Computed values

diamond cubic Si (space group Fd-3m), substitutional Ag impurity (Ag_Si), net spin 1 μB at charge 0 and 2 μB at charge -1 by r2SCAN (remark: the spin is unsure; such values missed their lab check) => relaxation energy (charge 0, from the geometry of charge -1) 0.06 eV, Huang Rhys factor (charge 0, from the geometry of charge -1) 3.3, effective phonon energy (charge 0, along the 0/-1 configuration coordinate) 17 meV, relaxation energy (charge -1, from the geometry of charge 0) 0.05 eV, Huang Rhys factor (charge -1, from the geometry of charge 0) 2.8, effective phonon energy (charge -1, along the 0/-1 configuration coordinate) 19 meV
4H-SiC (space group P63mc), interstitial Ni, net spin 1 μB at charge +1 and 0 μB at charge 0 by r2SCAN (remark: such values missed their lab check) => relaxation energy (charge +1, from the geometry of charge 0) 0.26 eV, Huang Rhys factor (charge +1, from the geometry of charge 0) 5.8, effective phonon energy (charge +1, along the +1/0 configuration coordinate) 34 meV, relaxation energy (charge 0, from the geometry of charge +1) 0.37 eV, Huang Rhys factor (charge 0, from the geometry of charge +1) 7.4, effective phonon energy (charge 0, along the +1/0 configuration coordinate) 42 meV
wurtzite GaN (space group P6₃mc), N monovacancy (V_N), net spin 0 μB at charge +1 and 1 μB at charge 0 by DD-r2SCAN (remark: such values missed their lab check) => relaxation energy (charge +1, from the geometry of charge 0) 0.82 eV, Huang Rhys factor (charge +1, from the geometry of charge 0) 28, effective phonon energy (charge +1, along the +1/0 configuration coordinate) 25 meV, effective phonon energy (charge 0, along the +1/0 configuration coordinate) 25 meV, emission width at 0 K (hole capture at charge 0) 0.41 eV
beta-Si₃N₄, Ta replacing Si (Ta_Si), net spin 1 μB at charge 0 and 0 μB at charge -1 by r2SCAN (remark: the spin is unsure; a lower electronic state was found; such values missed their lab check) => relaxation energy (charge 0, from the geometry of charge -1) 1.23 eV, Huang Rhys factor (charge 0, from the geometry of charge -1) 27, effective phonon energy (charge 0, along the 0/-1 configuration coordinate) 40 meV, relaxation energy (charge -1, from the geometry of charge 0) 0.95 eV, Huang Rhys factor (charge -1, from the geometry of charge 0) 21, effective phonon energy (charge -1, along the 0/-1 configuration coordinate) 38 meV
alpha-quartz SiO₂ (space group P3₂21), H-Mg pair (Hᵢ–Mg_Si), net spin 1 μB at charge 0 and 0 μB at charge -1 by r2SCAN (remark: such values missed their lab check) => relaxation energy (charge 0, from the geometry of charge -1) 0.71 eV, Huang Rhys factor (charge 0, from the geometry of charge -1) 19, effective phonon energy (charge 0, along the 0/-1 configuration coordinate) 23 meV, relaxation energy (charge -1, from the geometry of charge 0) 0.98 eV, Huang Rhys factor (charge -1, from the geometry of charge 0) 28, effective phonon energy (charge -1, along the 0/-1 configuration coordinate) 26 meV
baddeleyite-type HfO₂, vacancy-In pair (V_O–In_Hf), on the O site with 3 Hf neighbours at a mean 2.08 Å, net spin 0 μB at charge +1 and 1 μB at charge 0 by HISS (remark: one charge is never the lowest (negative U); such values missed their lab check) => relaxation energy (charge +1, from the geometry of charge 0) 1.52 eV, Huang Rhys factor (charge +1, from the geometry of charge 0) 56, effective phonon energy (charge +1, along the +1/0 configuration coordinate) 24 meV, relaxation energy (charge 0, from the geometry of charge +1) 1.47 eV, Huang Rhys factor (charge 0, from the geometry of charge +1) 54, effective phonon energy (charge 0, along the +1/0 configuration coordinate) 23 meV
zinc-blende GaAs, Re replacing Ga (Re_Ga), net spin 1 μB at charge +1 and 0 μB at charge 0 by HSE06 (remark: such values missed their lab check) => relaxation energy (charge +1, from the geometry of charge 0) 0.07 eV, Huang Rhys factor (charge +1, from the geometry of charge 0) 3.1, effective phonon energy (charge +1, along the +1/0 configuration coordinate) 21 meV, relaxation energy (charge 0, from the geometry of charge +1) 0.07 eV, Huang Rhys factor (charge 0, from the geometry of charge +1) 3.1, effective phonon energy (charge 0, along the +1/0 configuration coordinate) 22 meV
InGaZnO₄ (space group P2/m), O self-interstitial (Oᵢ), with its cations ordered, net spin 1 μB at charge +1 and 0 μB at charge 0 by DD-r2SCAN (remark: from an extrapolated curve; such values missed their lab check) => relaxation energy (charge +1, from the geometry of charge 0) 1.34 eV, Huang Rhys factor (charge +1, from the geometry of charge 0) 38
α-Al₂O₃, Cr replacing Al (Cr_Al), net spin 4 μB at charge -1 and 5 μB at charge -2 by HISS (remark: such values missed their lab check) => relaxation energy (charge -1, from the geometry of charge -2) 1.88 eV, Huang Rhys factor (charge -1, from the geometry of charge -2) 41, effective phonon energy (charge -1, along the -1/-2 configuration coordinate) 39 meV, relaxation energy (charge -2, from the geometry of charge -1) 1.88 eV, Huang Rhys factor (charge -2, from the geometry of charge -1) 51, effective phonon energy (charge -2, along the -1/-2 configuration coordinate) 32 meV
monoclinic ZrO₂ (space group P2₁/c), Hg replacing Zr (Hg_Zr), net spin 0 μB at charge 0 and 1 μB at charge -1, in a metastable form at charge -1 by DD-r2SCAN (remark: one charge is never the lowest (negative U); such values missed their lab check) => relaxation energy (charge 0, from the geometry of charge -1) 1.78 eV, relaxation energy (charge -1, from the geometry of charge 0) 1.31 eV
zinc-blende SiGe, Si monovacancy (V_Si), an ordered alloy, net spin 3 μB at charge -1 and 2 μB at charge -2 by HSE06 (remark: the spin is unsure; such values missed their lab check) => relaxation energy (charge -1, from the geometry of charge -2) 0.19 eV, Huang Rhys factor (charge -1, from the geometry of charge -2) 15, effective phonon energy (charge -1, along the -1/-2 configuration coordinate) 13 meV, relaxation energy (charge -2, from the geometry of charge -1) 0.14 eV, Huang Rhys factor (charge -2, from the geometry of charge -1) 12, effective phonon energy (charge -2, along the -1/-2 configuration coordinate) 12 meV
diamond-cubic Ge (space group Fd-3m), Si-N pair (Si_Ge–N_Ge), net spin 1 μB at charge 0 and 0 μB at charge -1 by DD-r2SCAN (remark: such values missed their lab check) => relaxation energy (charge 0, from the geometry of charge -1) 0.29 eV, Huang Rhys factor (charge 0, from the geometry of charge -1) 19, effective phonon energy (charge 0, along the 0/-1 configuration coordinate) 15 meV, relaxation energy (charge -1, from the geometry of charge 0) 0.27 eV, Huang Rhys factor (charge -1, from the geometry of charge 0) 18, effective phonon energy (charge -1, along the 0/-1 configuration coordinate) 15 meV